Simulation summary

Within EAM (force field), TiAl₈ (001) (I4/mmm) (film 3.9 angstroms in thickness) is found to have a surface energy of 1.0 J/m².
Within mBEEF, GeSiC (110) (I4₁md) (film 4.7 angstroms in thickness) (remark: doubtful: it includes the strain energy of another functional's geometry) is found to have a surface energy of 1.0 J/m².
Cd₂In₂O₅ (112̄0) (R3m) (film 5.3 angstroms in thickness) was studied in DFT-LDA (remark: doubtful: it includes the strain energy of another functional's geometry), where its surface energy equals 1.1 J/m².
Fe₄Co₃ (101̄1) (R3̄m) (film 10.1 angstroms in thickness) was studied in MEAM (force field), where its surface energy equals 2.6 J/m².
Cs₅HBr₄ (110) (I4/mmm) (film 10.7 angstroms in thickness) was studied in mBEEF (remark: doubtful: it includes the strain energy of another functional's geometry), where its surface energy equals 0.1 J/m².
Within optPBE-vdW, the (11-20) surface of Ta2NbWC3 (R3m) (4.6 Å film) (remark: doubtful: it includes the strain energy of another functional's geometry) is found to have a surface energy of 3.2 J/m².
Within vdW-DF3-opt2, Ti₂RuAl₃ (101̄0) (P6₃/mmc) (film 13.2 angstroms in thickness) (remark: doubtful: it includes the strain energy of another functional's geometry) is found to have a surface energy of 1.8 J/m².
The (110) surface of Cd2OS (I-42d) (7.7 Å film) was studied in DFT (PBEsol), where its surface energy equals 0.6 J/m².
The (10-11) surface of AuAg (P-3m1) (9.6 Å film) was studied in LDA (VWN) (remark: doubtful: it includes the strain energy of another functional's geometry), where its surface energy equals 1.3 J/m².
The (100) surface of ZrTiGeSi3 (C2) (4.3 Å film) was studied in r2SCAN meta-GGA, where its surface energy equals 1.4 J/m².
Within r²SCAN+rVV10, Ta₂Ni₃ (110) (P4/nmm) (film 4.4 angstroms in thickness) is found to have a surface energy of 2.6 J/m².
Within rev-vdW-DF2, Nb₅Al (010) (Cmmm) (film 20.4 angstroms in thickness) (remark: doubtful: it includes the strain energy of another functional's geometry) is found to have a surface energy of 2.7 J/m².